Computed values

We ran DD-PBE0 on HSE06 geometries on Hg on Si's site in alpha-quartz SiO2 [P3221] (charge +1, spin 3/2, about C1 symmetry, nucleus: Hg with 2 O at 1.93 to 1.98 Å, part of the defect, 2.49 Å from the atom with the most spin) (remark: a lower, rearranged state exists; the ground state is unsure; the isotropic part lacks core polarization) and found that its isotropic ¹⁹⁹Hg hyperfine coupling a is -332 MHz and its anisotropic ¹⁹⁹Hg hyperfine constant b (A∥ = a + 2b) is -14.4 MHz.
We ran r2SCAN on HSE06 geometries on the Hg_Si defect in 4H-carborundum (4H polytype, charge 0, spin 1, on the hexagonal site of Si, about Cs symmetry, nucleus: Hg with 4 C at 2.12 to 2.21 Å, part of the defect, 2.21 Å from the atom with the most spin) (remark: the isotropic part lacks core polarization) and found that its isotropic ¹⁹⁹Hg hyperfine coupling a is -895 MHz and its anisotropic ¹⁹⁹Hg hyperfine constant b (A∥ = a + 2b) is -89.3 MHz.